DFT results

PET-MAD-S 1.6 (machine-learned potential) gives tetragonal PbTiO3 in P4mm (-0.5% biaxial strain in the (001) plane) (remark: doubtful: it relaxed to a cell whose proportions differ from the given one's by over 8%) an E_strain of 0.249 meV atom⁻¹ and a mean biaxial stress (tension positive) of -0.551 GPa.

EAM (force field) predicts that Fe3CoPt4 in C2/m (+1% uniaxial strain along [001]) has an E_strain of 0.641 meV atom⁻¹ and a uniaxial stress (+ tensile, − compressive) of 1.620 GPa.